Calculated properties

Tl3Ac2NpS6 (C2/m, #12) was studied in r²SCAN+rVV10, where its hole effective mass along b equals 13 m_0 and its hole effective mass m_h* at 7° from [100] equals 17 m_0.